DFT results

[DFT (r2SCAN)] Y8Pt3PSe4 (R-3m), neutral Pt interstitial, 32-atom cell: DOS near EF (about ±0.4 eV) = 0.550 states/eV per atom
[PBEsol+D3] trigonal ordered In₀.₂₅Al₀.₇₅As (P3m1), neutral aluminum antisite on the indium site, supercell of 32 atoms: calculated widest DOS gap near the Fermi level EF = 1.241 eV, calculated energy separation between the highest filled and lowest empty states = 1.241 eV
[r²SCAN+rVV10] hexagonal Ta₂Fe₃Ga (P6₃/mmc): DOS near EF (about ±0.4 eV) = 0.668 states/eV per atom, spin polarization P close to the Fermi level = 47.01 %, maximum atom-resolved spin moment = 2.081 μB
[r²SCAN+D3(BJ)] tetragonal ordered InP₀.₂₅As₀.₅Sb₀.₂₅ (1 0 0) surface (I4̄2m), t_film = 6.1 Å: γ_surf = 0.9 J/m²
[BEEF-vdW] monoclinic TiNi₃ (C2/m) (remark: doubtful: the average over energy may be far from the value at the Fermi level itself, and can even change the other way): DOS near EF (about ±0.4 eV) = 0.366 states/eV per atom
[DFT (r2SCAN)] YScO4 (Cm): average volume per atom = 12 A^3/atom
[BEEF-vdW] monoclinic FeCo₄Ni₈ (1 0 0) surface (C2/m), t_film = 11.6 Å: DOS near EF (about ±0.2 eV) = 1.163 states/eV per atom, spin polarization P close to the Fermi level = -77.26 %, maximum atom-resolved spin moment = 2.677 μB
[DFT (r2SCAN)] orthorhombic CoPd₂Pt₂Ni₄ (Imm2): ρ = 12.82 g/cm3, mean nearest-neighbour distance = 2.557 angstrom, a-axis length = 3.691 angstrom, unit cell dimension b = 7.930 angstrom, unit-cell parameter c = 7.933 angstrom, Pt–neighbour distance averaged over the 12 closest atoms = 2.643 angstrom
[BEEF-vdW] orthorhombic Ta₃Ru₄Cu (Pmmm), neutral copper-site vacancy, supercell of 32 atoms: DOS near EF (about ±0.4 eV) = 0.440 states/eV per atom
[hybrid DFT (HSE06)] monoclinic Pd₃InSn (1 0 0) surface (C2/m), t_film = 9.7 Å (remark: doubtful): DOS near EF (about ±0.2 eV) = 0.335 states/eV per atom
[DFT (PBEsol)] tetragonal ordered Sn₀.₇₅Si₀.₂₅O₂ (P4̄m2) (remark: doubtful): hole effective mass mh* harmonically averaged over directions = 3.413 m0
[DFT (r2SCAN)] orthorhombic ZrPd₂Cu (Pmmn), hafnium substitutional on zirconium, 1-in-8 replacement: a-axis length = 4.587 angstrom, unit cell dimension b = 5.568 angstrom, unit-cell parameter c = 4.857 angstrom, doped-site bond distance d_avg, averaged over the 12 nearest neighbours = 2.798 angstrom, volume change per atom = -0.191 %
[PBEsol+DMFT] rhombohedral YFeGe₂ (R3̄m), neutral germanium antisite on the iron site, supercell of 32 atoms (remark: not the ground state): largest persistent d-electron local moment in the paramagnet = 1.199 μB, largest equal-time local magnetic moment of any d shell = 2.022 μB
[PBEsol+DMFT] WZ InP, manganese substitutional on indium, 1-in-18 replacement: largest persistent d-electron local moment in the paramagnet = 4.387 μB, largest equal-time local magnetic moment of any d shell = 4.469 μB
[rev-vdW-DF2] monoclinic InSiS₃ (C2/m), sheet, 1L: CBM effective mass = 0.58 m0
[DFT (r2SCAN)] tetragonal RuCoNi₂Al₄ (P4/mmm): a-axis length = 5.715 angstrom, unit-cell parameter c = 2.965 angstrom
[DFT (r2SCAN)] RbK2Bi (Fm-3m), neutral Rb vacancy, 32-atom cell: net spin magnetic moment per cell = 0.996 μB, maximum atom-resolved spin moment = 0.128 μB
[DFT (PBEsol)] trigonal ordered Hf₀.₅Ti₀.₅N (P3̄m1), tantalum substitutional on hafnium (site 2 of 2), 11.1% Ta-doped: DOS near EF (about ±0.4 eV) = 0.367 states/eV per atom
[DFT (PBEsol)] tetragonal AgCu₂MnSe₄ (I4̄2m), cadmium substitutional on silver, 1-in-4 replacement: a-axis length = 5.618 angstrom, unit-cell parameter c = 10.80 angstrom, doped-site bond distance d_avg, averaged over the 4 nearest neighbours = 2.631 angstrom, volume change per atom = 1.033 %
[PBEsol+D3] LaAuZn2Ge (I4mm): DOS near EF (about ±0.2 eV) = 0.415 states/eV per atom
[r²SCAN+rVV10] tetragonal TaNb₂Rh₃ (P4/mmm), vanadium substitutional on tantalum, 1-in-4 replacement: DOS near EF (about ±0.4 eV) = 0.796 states/eV per atom
[DFT (r2SCAN)] monoclinic CuSnBiTe₃ (0 1 0) surface (P2₁/m), t_film = 8.5 Å (remark: doubtful: it includes the strain energy of another functional's geometry): γ_surf = 0.2 J/m²
[PBEsol+DMFT] Co4Ni3 (P63/m), neutral Co vacancy (next to 9 Co and 3 Ni), 28-atom cell: largest persistent d-electron local moment in the paramagnet = 1.023 μB, largest equal-time local magnetic moment of any d shell = 1.688 μB
[DFT-LDA] Co₂PtNi₂, (10-11) film, ca. 9 Å thick, in the ordered crystal's own setting: vacuum work function = 5.2 eV
[hybrid DFT (HSE06)] rhombohedral Y₈GaSe₄S₃ (R3̄m), bromine substitutional on selenium (site 2 of 2), 1-in-8 replacement: energy of substitution = 1.6 eV
[DFT (r2SCAN)] cubic Al₅S₈ (0 0 1) surface (F4̄3m), t_film = 4.9 Å: γ_surf = 0.2 J/m²
[r²SCAN+D3(BJ)] rhombohedral ordered Ge₀.₅Si₀.₅C (R3m), neutral germanium-site vacancy, 28-atom supercell, elemental reference states: formation energy = 4.5 eV
[MS0] trigonal ZrGe₂O₆ (101̄1) surface (P3̄1m), t_film = 12.4 Å (remark: doubtful: it includes the strain energy of another functional's geometry): γ_surf = 1.1 J/m²
[SevenNet-l3i5 (machine-learned potential)] tetragonal Y₃Ag₂In (1 1 0) surface (P4/mmm), t_film = 5.1 Å: γ_surf = 0.7 J/m²
[PET-OMAD-S (machine-learned potential)] orthorhombic ordered Zr₀.₅Ti₀.₅Si₂ (1 0 0) surface (Pmma), t_film = 10.8 Å: γ_surf = 1.7 J/m²
[rVV10] hexagonal SnZnTe₂ (P6₃mc), sheet, 1L (remark: doubtful): electron affinity (EA) = 4.7 eV
[BEEF-vdW] orthorhombic Hf₂Nb₂CN₂ (Imm2), neutral niobium-site vacancy (5-fold site), 35-atom supercell, elemental reference states (remark: doubtful: it includes the strain energy of another functional's geometry): formation energy = 3.5 eV